1. Al$_{3}$Hf (space group I4/mmm), freestanding 1.41-nm-thick (112)-oriented thin film, TiAl3-type structure, 6 atomic layers, 300 K, conduction along [1-10]: PBEsol + non-self-consistent spin-orbit coupling on rescaled r²SCAN geometries (remark: not checked against measurements) ballistic Landauer conductance per unit width at μ − E$_{F}$ = -0.2 eV 5.33 G₀/nm, ballistic Landauer conductance per unit width at μ − E$_{F}$ = -0.1 eV 5.64 G₀/nm, ballistic Landauer conductance per unit width at μ − E$_{F}$ = +0.1 eV 6.01 G₀/nm, ballistic Landauer conductance per unit width at μ − E$_{F}$ = +0.2 eV 5.65 G₀/nm